Calculated properties

Calculations on CaPb2SnTe2S2 (No. 10) with AM05 (remark: doubtful: it includes the strain energy of another functional's geometry) yield an energy of mixing from CaPb2SnTe4 and CaPb2SnS4 in the P2/m structure of 78.65 meV/atom.